Compound, System, Theory, Remark, Result
α-cristobalite SiO2(101) with 4.9 single silanols per nm², "reaction O-[C3H9Si]* + MoO2Cl2 → O-MoOCl2(O[C3H9Si])* at a full inhibitor layer of (dimethylamino)trimethylsilane (bound by SiMe3(NMe2) + H* → SiC3H9* + C2H7N; 2.5 per nm²), less one molecule per cell,, 1.63 nm² cell", ωB97M-V//r2SCAN+rVV10, not checked against measurements, "ΔETS (vs. separated reactants) 1.46 eV; activation energy Ea referenced to the adsorbed state 2.20 eV; reaction energy before product desorption, relative to the separated reactants -0.41 eV"
pristine Ru(0001), "reaction [C2H5O]* + HfCl4 → Cl* + [C2H5O]HfCl3 at a full inhibitor layer of ethanol (bound by EtOH → C2H5O* + ½ H2; 5.7 per nm²), 1.57 nm² supercell", optB88-vdW//r2SCAN+rVV10, "not checked against measurements; a lower path may exist; from a constrained structure, not a true saddle; the top may be a constrained point on the way into the layer", ΔETS (vs. separated reactants) -0.22 eV